Compound	Space group	Theory	Reflectance at a wavelength of 450 nm [%]	Reflectance at a wavelength of 550 nm [%]	Reflectance at a wavelength of 633 nm [%]	Reflectance at a wavelength of 650 nm [%]
ZnIn5	P-6m2	r²SCAN	93	93	93	93
TbNiGe	Pnma, no. 62	r²SCAN	41	43	45	46
CaLa2Rh	R-3m	r²SCAN	41	44	47	48
Ca2AuZn2	C2/m, no. 12	r²SCAN	58	64	69	69
CaLaCuAl7	P4mm, no. 99	r²SCAN	63	64	61	60
Zr2PtBe2	P4/mbm, no. 127	r²SCAN	47	54	55	55
CuAu4Ge	C2/m, no. 12	r²SCAN	62	65	67	68
Y2Cu2Ge3	Cmcm, no. 63	r²SCAN	50	51	48	48
La2Pt4CuAl3	P-4m2	r²SCAN	52	49	59	60
TiCo5Ga2	I4/mmm, no. 139	r²SCAN	52	54	52	51
TiTeS	P21/m, no. 11	r2SCAN+rVV10	32	34	40	41
CeIrSi3	I4mm	r²SCAN	48	52	56	55
Ti3N2	R-3c	r²SCAN	43	51	51	50
Ta2Nb5Ni6	R-3m, no. 166	r²SCAN	58	59	59	60
In4Sn3Bi2	C2/m, no. 12	r2SCAN+rVV10	80	80	81	81
VFe4Au	F-43m, no. 216	r²SCAN	58	59	55	56
Zr2CuAs3	P-4m2, no. 115	r²SCAN	38	48	51	52
CaScPd2Ga2	P-3m1, no. 164	r²SCAN	47	53	63	63
MgRh6Sb4	P-6m2, no. 187	r²SCAN	48	48	48	49
ZrCr2	Cmcm, no. 63	r²SCAN	52	58	55	55
VWMo	I4mm	r²SCAN	59	56	58	59
Pt9Cu3B5	P-62m, no. 189	r²SCAN	47	53	60	61
Mg12Ag6Al	R-3, no. 148	r²SCAN	82	82	83	83
Ge4Te2SeS	Fmm2, no. 42	r2SCAN+rVV10	65	64	65	65